a 2-atom Rh cluster on Si(100)-(2×1), with one H on each dimer atom, lowest form found, including any reaction with the surface
functional: HSE06+D3(BJ)//r2SCAN+rVV10
remark: the same calculation in r2SCAN+rVV10 missed its lab check; an atom lies within the surface; it reacts with the surface, and a lower structure may well be missing
energy per atom to break the cluster up completely into isolated adatoms on the surface: 0.29 eV
binding energy per atom relative to free atoms (positive = bound): 4.71 eV